Simulation summary

- rutile SnO2 (space group P42/mnm), (100) surface, 4.8 Å film: HSE06@PBE electron affinity 6.07 eV [experimental value: SnO2 (P42/mnm): electron affinity 4.8 eV]
- AlNO4 (space group P2_1, No. 4): MACE-MPA-0 (machine-learned potential) volume 11.7 Å³ per atom